DFT results

With r2SCAN+rVV10 shifted to the HSE06 gap, we obtain for TiTeSe4 (Imma) a calculated absorption threshold measured from the band-gap energy of 0.34 eV, a photon energy at which the direct absorption coefficient reaches 10 μm⁻¹ of 1.10 eV, an α at 589 nm (direct transitions only) of 30 per μm and an ideal solar cell efficiency for a 0.5 μm thick absorber with direct absorption only of 11.7 %.
With r2SCAN shifted to the HSE06 gap, we obtain for SrTeO3 (P21/c) a RI at 589 nm (vibration direction 13° from a) of 1.85, a refractive index along the b axis at 589 nm of 1.94 and a 589 nm refractive index for polarization 23° off the c-axis of 1.99.
Calculations on (NH4)2ReF6 (P-3m1, No. 164) with r2SCAN+rVV10 yield an energy separation to the next valence band of the same spin of 0.00 eV.
With r2SCAN, we obtain for LiScTeS4 (Imma, No. 74) a hole eff. mass (c direction) of 0.25 mₑ, a hole effective mass along [100] of 0.68 mₑ and an effective mass of holes in the b direction of 1.0 mₑ.
Calculations on LaOs2 (P63/mmc, No. 194) with r2SCAN yield a heat of formation of -0.06 eV/atom.
Calculations on LaBi3 (Cmcm, No. 63) with r2SCAN+rVV10 yield a heat of formation of -0.59 eV/atom.
With HSE06, we obtain for C18H16CoN14O2 (P-1, No. 2) a calculated electronic band gap of 3.85 eV.
Calculations on CaMn(PO4)2 (P-3, No. 147) with HSE06 yield a calculated smallest direct band-gap energy Eg,dir of 3.35 eV.
Calculations on Rb4NaNp3Se8 (R-3m, No. 166) with r2SCAN+rVV10 yield a shortest Np–Se bond length of 2.86 Å, a shortest Na–Se bond length of 3.01 Å and a shortest Rb–Se bond length of 3.35 Å.
Calculations on Mn2TeO6 (P42/mnm) with r2SCAN+U yield an effective mass of electrons of 8.90 mₑ.
With r2SCAN, we obtain for HoHTe (P-6m2, No. 187) a heat of formation of -1.33 eV/atom.
Calculations on RbLaSe2 (R-3m, No. 166) with r2SCAN+rVV10 yield a band-gap shift per unit pressure of -45.0 meV/GPa, a calculated band-gap deformation potential dE_g/d ln V of 1.63 eV, a calculated volume deformation potential of the minimum direct band gap of 2.04 eV and a bulk modulus of 36.1 GPa.
Calculations on Ba2Pt6CuSi (R-3m, No. 166) with r2SCAN yield a DOS at the Fermi level (SOC included) of 0.41 per eV per atom.
Calculations on AgV4O10 (P1, No. 1) with r2SCAN+U shifted to the HSE06 gap yield an index of refraction at 3° to the b-axis for a wavelength of 589 nm of 2.13, a refractive index at 589 nm approximately along c* of 2.57 and a n(589 nm) for E ⊥ bc of 3.91.
Calculations on CaLa5Se8 (I-4, No. 82) with r2SCAN+rVV10 yield a Ca 3d contribution to N(EF) in states per eV per Ca atom of 0.19, a La 5d contribution to N(EF) in states per eV per La atom of 1.00, a La 4f contribution to N(EF) in states per eV per La atom of 0.33 and a Se 4p contribution to N(EF) in states per eV per Se atom of 0.065.
Calculations on C6H14N4 (C2/c) with r2SCAN+rVV10 yield an effective mass of electrons of 4.60 mₑ.
Calculations on K5Np2F12 (P-1, No. 2) with r2SCAN+U yield a plasma frequency ωp of 0.24 eV, an rms electron group velocity at EF of 0.28 ×10⁵ m/s, a ρ0 × λ of 265 ×10⁻¹⁶ Ω m², a minimum unscreened plasma frequency of 0.02 eV, a largest intraband plasma frequency of 0.41 eV and a ρλ product along the best axis of 90.3 ×10⁻¹⁶ Ω m².
With r2SCAN, we obtain for TiV6W5 (Immm, No. 71) a logarithmic derivative of the magnetic moment with respect to volume of 13.5 and a bulk modulus of 233 GPa.
With r2SCAN, we obtain for Y2PdGa (Amm2) an optical reflectivity R at 450 nm of 42 %, an optical reflectivity R at 550 nm of 55 %, an optical reflectivity R at 633 nm of 54 % and an optical reflectivity R at 650 nm of 53 %.
With r2SCAN+rVV10, we obtain for Sc(NO3)3·5H2O (P-1) an electron DOS mass mde of 18 mₑ, a conduction band effective density of states Nc at 300 K of 1.9e+21 cm^-3, a CB1–CB2 separation of 0.09 eV, a density of states effective mass of holes of 32 mₑ, a valence-band effective DOS at 300 K of 4.5e+21 cm^-3 and an energy spacing of the two uppermost valence bands of 0.00 eV.
Calculations on Ho3Cu4Sn4 (Immm, No. 71) with r2SCAN yield a maximum ρλ over the transport axes of 50.3 ×10⁻¹⁶ Ω m².
Calculations on Zr6PtSn (Pm-3, No. 200) with r2SCAN yield an interband ε2 at 3 eV of 9.1 and an interband ε2 at 5 eV of 8.3.
With r2SCAN, we obtain for Na2LiAlH6 (Fm-3m) a bulk modulus K of 37 GPa.
Calculations on K2Na3InO4 (Pnnm) with r2SCAN yield a heat of formation of -1.55 eV/atom.
With r2SCAN, we obtain for In3Ga4Sn (Pmmn) a mean Bader atomic volume of indium of 25.2 Å^3, a mean Bader atomic volume of gallium of 20.5 Å^3 and a mean Bader atomic volume of tin of 26.1 Å^3.
With r2SCAN, we obtain for Y6Si2TeS3 (C2/m, No. 12) an avg. Im ε_inter for λ from 800 to 2500 nm of 8.7.
Calculations on Ti2Cr4C3As3 (C2/c, No. 15) with r2SCAN yield a titanium 3d occupation number per atom of 2.8, an occupied Ti 3d band centre relative to EF of -3.25 eV, a chromium 3d occupation number per atom of 5.0, an occupied Cr 3d band centre relative to EF of -2.84 eV, a carbon 2p occupation number per atom of 3.4 and an occupied C 2p band centre relative to EF of -4.20 eV.
Calculations on Ca2C2I (P-1, No. 2) with r2SCAN yield a wavelength at the reflectance minimum of 580 nm and a reflectivity at the bottom of the spectral dip of 11 %.
Calculations on Sc6MnZn5 (Immm, No. 71) with r2SCAN yield a maximum ρλ over the transport axes of 18.2 ×10⁻¹⁶ Ω m² and a transport spin polarization Pt of 51 %.
Calculations on CaTaPd6 (P4/mmm, No. 123) with r2SCAN yield a heat of formation of -0.56 eV/atom.
Calculations on Ca2Pt4AuSi3 (P-4m2) with r2SCAN yield an unscreened Drude ħω_p of 4.84 eV, a minimum Drude plasma frequency over polarization directions of 4.00 eV, a lowest bulk plasmon energy of 14.80 eV, a Q_LSP (−ε′/ε″) at 633 nm of 0.54, an opaque-surface solar absorptance α_sol of 37 % and a visible light transmittance of a 10 nm film of 36 %.
With r2SCAN, we obtain for Cr5FeRh6 (Immm, No. 71) a shortest Fe–Rh bond length of 2.62 Å and a shortest Cr–Rh bond length of 2.63 Å.